Calculated properties

bare c-TaN(100) (distorted), MoO2Cl2 adsorbed on a full inhibitor layer of acetic acid (bound by AcOH → C2H3O2* + ½ H2; 5.2 per nm²), less one molecule per cell,, 1.54 nm² cell by r²SCAN+rVV10 (remark: its electronic state is in doubt; the ideal slab's distortion is peculiar to this cell) → shortest distance from the molecule's O to the surface's Ta 1.83 Å, height of the precursor's Mo above the undisturbed layer's top heavy atom -2.0 Å, net Bader charge of the adsorbed molecule -1.96 e